Computed values

We ran DFT (PBEsol) on a trigonal NaMgCuF6(11-20) slab in P312 (10.3 Å slab) and found that its specific surface energy is 0.59 J/m².

When an ilmenite-type ZnSiO3(11-20) slab (4.8 Å slab) is calculated with DFT-LDA (remark: doubtful: it includes the strain energy of another functional's geometry), the specific surface energy is 1.51 J/m².

When an orthorhombic Pd3Au3Cu2(100) slab in Immm (9.8 Å slab) is calculated with r2SCAN meta-GGA, the specific surface energy is 1.57 J/m².

When a hexagonal Zr4ZnGaC2(11-20) slab in P-6m2 (4.9 Å slab) is calculated with DFT (PBEsol), the specific surface energy is 2.10 J/m².

When an orthorhombic Ir2RhAl8(001) slab in Immm (17.1 Å slab) is calculated with HSE12s (remark: doubtful: it includes the strain energy of another functional's geometry), the specific surface energy is 1.87 J/m².

When the (100) surface of Li2BaGeO4 in I-42m (10.8 Å film) is calculated with HISS+SOC (remark: doubtful: it includes the strain energy of another functional's geometry), the specific surface energy is 0.83 J/m².

When a tetragonal Ta3Si(100) slab in I-4 (10.2 Å slab) is calculated with SevenNet-0 (machine-learned potential), the specific surface energy is 2.60 J/m².

We ran WC on a hexagonal Co4PdNi(11-20) slab in P-6m2 (7.6 Å slab) (remark: doubtful: it includes the strain energy of another functional's geometry) and found that its specific surface energy is 2.78 J/m².

When the (110) surface of Ag2Cu3 in P4/mmm (7.9 Å film) is calculated with r2SCAN meta-GGA, the specific surface energy is 1.31 J/m².

When a trigonal Y3ZnAl2(10-10) slab in P-3m1 (4.4 Å slab) is calculated with DFT (PBEsol), the specific surface energy is 1.32 J/m².

We ran PET-MAD-S 1.6 (machine-learned potential) on an orthorhombic Ag2ClBr(100) slab in Fmm2 (11.2 Å slab) and found that its specific surface energy is 0.09 J/m².

We ran DFT-LDA on a hexagonal TiNi6Ge6(10-11) slab in P6/mmm (11.3 Å slab) (remark: doubtful: it includes the strain energy of another functional's geometry) and found that its specific surface energy is 1.70 J/m².

When a monoclinic TiNiCu2(010) slab in P21/m (7.5 Å slab) is calculated with DFT-LDA (remark: doubtful: it includes the strain energy of another functional's geometry), the specific surface energy is 2.24 J/m².

When an orthorhombic YIrGa(001) slab in Pnma (7.7 Å slab) is calculated with HSE03 (remark: doubtful: it includes the strain energy of another functional's geometry), the specific surface energy is 1.55 J/m².

We ran PET-OMAD-S+D3(BJ) (machine-learned potential) on an orthorhombic K2CuNbSe4(010) slab in Fddd (13.4 Å slab) and found that its specific surface energy is 0.47 J/m².

When a tetragonal YNiP2(100) slab in I-4m2 (7.5 Å slab) is calculated with r2SCAN meta-GGA, the specific surface energy is 1.71 J/m².

We ran DFT-LDA on an orthorhombic Zr3TiO8(010) slab in Cmmm (10.2 Å slab) (remark: doubtful: it includes the strain energy of another functional's geometry) and found that its specific surface energy is 1.22 J/m².

When a rhombohedral AuBi2Te(11-20) slab in R-3m (4.2 Å slab) is calculated with DFT (PBEsol), the specific surface energy is 0.36 J/m².

When an orthorhombic SrZn2Al5(010) slab in Immm (14.6 Å slab) is calculated with HSE06 hybrid DFT (remark: doubtful: it includes the strain energy of another functional's geometry), the specific surface energy is 0.88 J/m².

We ran DFT (PBEsol) on the (11-20) surface of SrNiF6 in R-3m (7.1 Å film) and found that its specific surface energy is 0.18 J/m².

We ran r2SCAN+SOC on the (010) surface of InNbO4 in P2/c (5.8 Å film) and found that its specific surface energy is 0.87 J/m².

Experiment gives Se (P3121) a mean surface energy of 0.291 J/m² (sessile drop). We ran r2SCAN meta-GGA on the (010) surface of Se in Cmcm (7.8 Å film) (remark: doubtful: it includes the strain energy of another functional's geometry) and found that its specific surface energy is 0.28 J/m².

When a cubic HgSnBi2(110) slab in Fm-3m (8.1 Å slab) is calculated with WC (remark: doubtful: it includes the strain energy of another functional's geometry), the specific surface energy is 0.41 J/m².

We ran DFT (PBEsol) on a tetragonal Sc5ZrAu4(110) slab in P4/mmm (7.0 Å slab) and found that its specific surface energy is 1.30 J/m².